Computed values

Within rVV10, C4H3IN2 [P21/c] (on the lattice of C4H3BrN2) is found to have a computed energy band gap of 2.40 eV.